First-principles data

Crystal & Symmetry & Method & Vickers hardness (empirical estimate) [GPa] & Longitudinal speed of sound in a polycrystal [km/s] & Transverse speed of sound in a polycrystal [km/s] & Elastic Debye temperature [K] & measured \\
\hline
InSb & - & PET-OMAD-S (machine-learned potential) & 3.538 & 3.751 & 2.031 & 207.1 & Knoop hardness = 2.2 GPa, longitudinal speed of sound = 3.59 km/s (293 K), transverse speed of sound = 1.91 km/s (293 K), Debye temperature = 202 K \\
SnGe & F-43m & DFT (PBEsol) & 4.680 & 4.116 & 2.358 & 255.3 & - \\